Within PBEsol on r²SCAN geometries, amorphous WN with one added Ru atom (starting positions at the largest voids, after relaxation, mean over sites) (remark: the same calculation in r2SCAN missed its lab check; a learned potential made the glass; single hops understate the barrier to diffusion) is found to have a barrier of the easiest single hop of 1.53 eV and a solution energy at the easiest hop's saddle (against bulk Ru) of 2.02 eV.

Within rev-vdW-DF2, an adlayer of iPr-amd on Ni/Si-terminated NiSi(010) (axes b < a < c) (1.73 nm² cell, iPr-amd: N,N'-diisopropylacetamidinate) is found to have a work function (0.6 per nm²) of 3.93 eV, a mean Bader charge per adsorbate (0.6 per nm²) of -0.91 e, a work function (1.2 per nm²) of 3.26 eV, a mean Bader charge per adsorbate (1.2 per nm²) of -0.95 e, a work function (1.7 per nm²) of 2.89 eV and a mean Bader charge per adsorbate (1.7 per nm²) of -0.91 e.

Within RPBE//r²SCAN+rVV10, the reaction Zr* + 4 F* + 4 H2(g) → Zr vacancy + ZrH4(g) + 4 HF(g) at a top Zr atom (originally bonded to 6 F) on (100) crystal plane of beta-phase ZrF$_{4}$, as a surface (surface area of 1.54 nm² per cell) (remark: r2SCAN+rVV10 missed its lab check on which materials etch) is found to have an overall reaction energy per atom removed of 9.77 eV.

Within r²SCAN-D4//ωB97X-D3(BJ), the gas-phase oxidative addition Rh(C2H4)(acac) + H2O → RhH(C2H4)(acac)(OH) (acac: acetylacetonate) (remark: the same calculation in ωB97M-V missed its lab check on activation energies) is found to have an activation enthalpy at 298 K (from separated reactants, singlet path) of -25.6 kJ/mol.

The reaction [C2H5O]* + HfCl4 → Cl* + [C2H5O]HfCl3 at a full inhibitor layer of ethanol (bound by EtOH → C2H5O* + ½ H2; 4.7 per nm²) on pristine Cu(111) (A = 1.48 nm² per cell) was studied in r²SCAN+rVV10, where its reacting Hf-O distance at the transition state equals 1.88 Å, its reacting Hf-Cl distance at the transition state equals 3.41 Å and its reacting Cl-Cu distance at the transition state equals 2.57 Å.

The fluorine interstitial in c-boron nitride (net charge +1 per defect, number density 1 x 10^20/cm^3, scattering by free charge carriers excluded) was studied in PBEsol (partly with r²SCAN force constants) + T-matrix and Boltzmann transport (remark: the same calculation in r2SCAN missed its lab check on dopants that give free carriers; the defect's scattering is probably a little low; from a small supercell, whose images affect the defect strongly), where its lattice thermal conductivity at 200 K equals 815 W/(m K), its lattice thermal conductivity at 400 K equals 380 W/(m K) and its lattice thermal conductivity at 600 K equals 298 W/(m K).

Within HSE06 hybrid DFT, Co on Ga's site in CuAu-I ordered InGaAs2 (space group P-4m2) (an ordered alloy, in its lowest form at each charge) (remark: not checked against measurements) is found to have a lowest principal value of the elastic dipole (positive if it expands the crystal) (charge -1, Fermi level at the valence band top) of -1.6 eV, a middle principal value of the elastic dipole (positive if it expands the crystal) (charge -1, Fermi level at the valence band top) of -1.6 eV and a highest principal value of the elastic dipole (positive if it expands the crystal) (charge -1, Fermi level at the valence band top) of 0.2 eV.

Within HSE06 on r²SCAN geometries, an O atom (bonded to 3 In; 2.92 Å from the defect) at an O vacancy holding one H (charge -1; as H on metal; the missing O was bonded to 3 In; nearest metals In at 1.8 Å, In at 1.9 Å, In at 2.2 Å, In at 3.5 Å and In at 3.5 Å) in am-In$_{2}$O$_{3}$ (remark: such values missed their lab check; a learned potential made the glass; it may ionize in a larger cell; metals trap two of the electrons, and in HSE06 such forms are almost never as stable as charge +1) is found to have a quadrupole coupling C_Q of ¹⁷O of 5.52 MHz.

Within ωB97M-V/SMD//B3LYP-D4 with 12 explicit outer waters, the complexation equilibrium [Cu(H$_{2}$O)$_{6}$]²⁺ + CN⁻ ⇌ [Cu(CN)(H$_{2}$O)$_{4}$]⁺ + 2 H$_{2}$O in water (ligand, in any protonation state: cyanide) (remark: this method missed its lab check; the method's mean absolute error on like measurements is 1.8 log units) is found to have a log10 of the binding constant at 25 °C of 11.0 and a standard Gibbs energy of reaction at 25 °C of -62.7 kJ/mol.

dissociative ionization of gaseous SnH(NH$_{2}$) into Sn(NH$_{2}$) + H⁺ + 2 e⁻ by electron impact was studied in r²SCAN-D4//ωB97X-D3(BJ) (remark: not checked against measurements), where its thermochemical threshold energy at 0 K equals 16.25 eV.

the gas-phase dissociation Si(nPr)Cl → Si(nPr) + Cl was studied in CCSD(T)//ωB97X-D3(BJ) (remark: not checked against measurements), where its bond dissociation energy at 0 K equals 4.49 eV.

2-dimethylaminoethanol adsorbed on α-cristobalite SiO2(101) with 4.9 single silanols per nm² (coverage 0.61 per nm², intact) was studied in r²SCAN+rVV10, where its net Bader charge on the adsorbate equals 0.13 e and its vacuum level shift on adsorption equals -0.73 eV.